Calculated properties

We ran PBEsol on substitutional Ru at the Σ5(210)[001] symmetric tilt grain boundary in fcc Cu (one Ru atom per 0.14 nm² of boundary, pulled along its normal at 0 K with the lateral lattice held, 30-site bicrystal 3.6 Å across at its narrowest with boundaries 12 Å apart, strain counted from the clean bicrystal's length, tension positive) and found that its stress along the loading direction at 18% strain is 21.3 GPa, its stress along the loading direction at 21% strain is 22.5 GPa, its stress along the loading direction at 24% strain is 23.1 GPa, its stress along the loading direction at 27% strain is 23.3 GPa, its stress along the loading direction at 28.5% strain is 23.3 GPa and its stress along the loading direction at 29.25% strain is 23.3 GPa.